{"compound": "p(2×2) asymmetric-dimer reconstruction of clean Ge(100)", "system": "surface Ge atom (bonded to 3 Ge, and to Br of the adsorbate; 0.5 Å below the adsorbate-free surface's top heavy atom) beside reacted HBr (split into Br (on Ge) and H (on Ge)), areal coverage of 0.78 per square nanometer", "method": "r2SCAN ΔSCF on r2SCAN+rVV10 geometries", "remark": "its lab check passed, but had no case like this; a 3p hole stands in for the 3d one; other products may be lower", "Ge 3d5/2 core-level binding energy (CLBE, from the surface's pre-adsorption vacuum level, aligned to one measured peak) [eV]": 34.17, "XPS chemical shift of Ge 3d5/2 from the substrate component [eV]": 0.37, "Ge 3d5/2 initial-state shift vs. the substrate line [eV]": 0.23, "final-state contribution to the Ge 3d5/2 core-level shift relative to the substrate peak [eV]": 0.14}
{"compound": "pristine (001) facet of C54-type TiSi2", "system": "Ge atom (in GeH3; bonded to 3 H, and to Si and Ti of the surface) of reacted GeH4 (split into GeH3 (on Si and Ti) and H (on Si and Ti)), areal coverage of 0.64 per square nanometer", "method": "r2SCAN ΔSCF on r2SCAN+rVV10 geometries", "remark": "its lab check passed, but had no case like this; the thin slab distorts; the surface is metastable, as it has a lower form; a 3p hole stands in for the 3d one; other products may be lower", "Ge 3d5/2 BE (vs. EF, one-point calibration to experiment) [eV]": 29.77}
{"compound": "bare Cu(111)", "system": "Ge atom (bonded to 2 H, and to 3 Cu of the surface) of intact adsorbed GeH2, coverage 1.14 per nm²", "method": "RPBE ΔSCF on r2SCAN+rVV10 geometries", "remark": "its lab check passed, but had no case like this; a 3p hole stands in for the 3d one; at best metastable, as a reacted form is lower", "Ge 3d5/2 BE (vs. EF, one-point calibration to experiment) [eV]": 28.71}
{"compound": "Si0.5Ge0.5(100) with every Si–Ge dimer saturated by OH (on Si) and H (on Ge), adjacent dimers in a row oppositely oriented", "system": "surface Ge atom (bonded to H and 2 Ge, and to C of the adsorbate; 1.4 Å below the adsorbate-free surface's top heavy atom) beside reacted acetic acid (inserted into a surface Ge-Si bond), areal coverage of 0.82 per square nanometer", "method": "HSE06 ΔSCF on r2SCAN+rVV10 geometries", "remark": "one random arrangement of the alloy; a 3p hole stands in for the 3d one; other products may be lower", "Ge 3d5/2 core-level binding energy (CLBE, from the surface's pre-adsorption vacuum level, aligned to one measured peak) [eV]": 33.96, "XPS chemical shift of Ge 3d5/2 from the substrate component [eV]": 0.53}